BH2F on Ru(0001)
functional: rev-vdW-DF2
remark: a bond is so stretched that an adsorbate may be little more than its pieces
shortest interfacial B–Ru bond, adsorbate B to surface Ru: 2.16 Å
shortest interfacial H–Ru bond, adsorbate H to surface Ru: 1.67 Å
d_B–F of the adsorbed species: 1.34 Å